Computed values

Formula; Symmetry; Case; Functional; Result
RbCoF3; P4/mmm, No. 123; -; PBEsol+DMFT; "largest local d moment surviving at long times in the paramagnet 2.928 Bohr magnetons; largest unscreened (instantaneous) d-shell local moment 2.940 Bohr magnetons"
Sc3GaAlN5; Imm2, No. 44; (010) surface plane, d_slab = 4.4 Å; HSE06; electron affinity χ 2.14 eV